Simulation summary

- V_O–H complex near the a-SiO₂/a-InGaZnO₄ interface, model 2, distance from interface 2 into the amorphous SiO₂: 1.8 Å: HSE (remark: one site in one model; the passivant doesn't stay bonded at the defect; its depth differs with its charge; not checked against measurements) binding energy (positive if bound) relative to a free H atom (Fermi level at the VBM of amorphous InGaZnO4) 4.79 eV, binding energy (positive if bound) relative to a free H atom (Fermi level at mid-gap of amorphous InGaZnO4) 3.48 eV
- Al replacing In, plus added H, near the interface of an amorphous HfO₂ layer on amorphous In₃GaZn₂O₈, distance from interface 1 into the amorphous In₃GaZn₂O₈: 3.3 Å: HISS (remark: one site in one model; includes a wider rearrangement of the stack; its depth differs with its charge; not checked against measurements) binding energy (positive if bound) relative to a free H atom (Fermi level at the VBM of amorphous In3GaZn2O8) 5.07 eV
- complex of a Ga vacancy and added H near the a-Al₂O₃/a-InGa₃Zn₂O₈ heterointerface, distance from interface 1 into the amorphous InGa₃Zn₂O₈: 2.2 Å: r²SCAN (remark: one site in one model; includes a wider rearrangement of the stack; not checked against measurements) binding energy (positive if bound) relative to a free H atom (charge +1 before and after) 4.71 eV, binding energy (positive if bound) relative to a free H atom (charge 0 before and after) 4.49 eV
- oxygen vacancy with incorporated hydrogen near the interface between amorphous Al₂O₃ and the amorphous In₃GaZn₂O₈ beneath it, distance from interface 2 into the amorphous Al₂O₃: 0.4 Å: HISS (remark: one site in one model; includes a wider rearrangement of the stack; not checked against measurements) binding energy (positive if bound) relative to a free H atom (charge +1 before and after) 3.60 eV
- N on O's site with added H near the interface of amorphous Al2O3 on bixbyite In2O3(001), 2.5 Å into the bixbyite In2O3 from interface 1: HISS (remark: one site in one model; not checked against measurements) binding energy (positive if bound) relative to a free H atom (charge 0 before and after) 4.30 eV, binding energy (positive if bound) relative to a free H atom (Fermi level at the CBM of bixbyite In2O3) 3.25 eV
- an N dangling bond (backed by two Si) with added H near the interface of SiO2 on Si3N4, 2.9 Å into the amorphous Si3N4 from interface 2: r²SCAN (remark: one site in one model; a lower structure may be missing; not checked against measurements) binding energy (positive if bound) relative to a free H atom (charge 0 before and after) 4.80 eV, binding energy (positive if bound) relative to a free H atom (Fermi level at the VBM of amorphous Si3N4) 4.80 eV, binding energy (positive if bound) relative to a free H atom (Fermi level at mid-gap of amorphous Si3N4) 3.77 eV, binding energy (positive if bound) relative to a free H atom (Fermi level at the CBM of amorphous Si3N4) 1.99 eV
- N on O's site with added H near the interface of amorphous Al2O3 on amorphous InGaZnO4, 2.5 Å into the amorphous InGaZnO4 from interface 1: HISS (remark: one site in one model; includes a wider rearrangement of the stack; its depth differs with its charge; the passivant doesn't stay bonded at the defect; not checked against measurements) binding energy (positive if bound) relative to a free H atom (charge +3 before and after) 3.33 eV, binding energy (positive if bound) relative to a free H atom (Fermi level at the VBM of amorphous InGaZnO4) 6.16 eV, binding energy (positive if bound) relative to a free H atom (Fermi level at mid-gap of amorphous InGaZnO4) 4.38 eV
- N replacing O, plus added H, near the interface of an amorphous Al₂O₃ layer on amorphous InGaZn₄O₇, distance from interface 1 into the amorphous InGaZn₄O₇: 6.4 Å: HISS (remark: one site in one model; includes a wider rearrangement of the stack; not checked against measurements) binding energy (positive if bound) relative to a free H atom (charge +2 before and after) 3.82 eV, binding energy (positive if bound) relative to a free H atom (charge +1 before and after) 3.27 eV, binding energy (positive if bound) relative to a free H atom (charge 0 before and after) 4.80 eV, binding energy (positive if bound) relative to a free H atom (Fermi level at the VBM of amorphous InGaZn4O7) 5.37 eV, binding energy (positive if bound) relative to a free H atom (Fermi level at the CBM of amorphous InGaZn4O7) 2.81 eV
- Si dangling bond (backed by three O) with added H near the interface of SiO2 on Si(001) (model 3), distance from interface 2 into the amorphous SiO₂: 3.6 Å: HSE (remark: one site in one model; a lower structure may be missing; this method missed its lab check) binding energy (positive if bound) relative to a free H atom (charge 0 before and after) 4.23 eV, binding energy (positive if bound) relative to a free H atom (Fermi level at the VBM of Si) 4.15 eV, binding energy (positive if bound) relative to a free H atom (Fermi level at mid-gap of Si) 4.23 eV, binding energy (positive if bound) relative to a free H atom (Fermi level at the CBM of Si) 4.23 eV
- a C dangling bond (backed by three Si) with added H near the interface of SiO2 on the polar faces of 4H-SiC, 0.9 Å into the 4H-SiC from interface 2, the C face, (000-1), of 4H-SiC against SiO2: HSE (remark: one site in one model; a lower structure may be missing; this method missed its lab check) binding energy (positive if bound) relative to a free H atom (charge 0 before and after) 4.34 eV, binding energy (positive if bound) relative to a free H atom (Fermi level at the VBM of 4H-SiC) 4.34 eV, binding energy (positive if bound) relative to a free H atom (Fermi level at mid-gap of 4H-SiC) 4.34 eV, binding energy (positive if bound) relative to a free H atom (Fermi level at the CBM of 4H-SiC) 3.06 eV
- oxygen vacancy with incorporated hydrogen near the interface between amorphous HfO₂ and the amorphous InGaZn₄O₇ beneath it, distance from interface 1 into the amorphous HfO₂: 0.2 Å: HISS (remark: one site in one model; includes a wider rearrangement of the stack; not checked against measurements) binding energy (positive if bound) relative to a free H atom (charge +1 before and after) 3.66 eV
- W on Ga's site with added H near the interface of amorphous HfO2 on amorphous InGaZnO4, 2.8 Å into the amorphous InGaZnO4 from interface 1: HSE (remark: one site in one model; includes a wider rearrangement of the stack; an unsure charge correction; not checked against measurements) binding energy (positive if bound) relative to a free H atom (Fermi level at the VBM of amorphous InGaZnO4) 6.22 eV, binding energy (positive if bound) relative to a free H atom (Fermi level at mid-gap of amorphous InGaZnO4) 4.91 eV, binding energy (positive if bound) relative to a free H atom (Fermi level at the CBM of amorphous InGaZnO4) 3.59 eV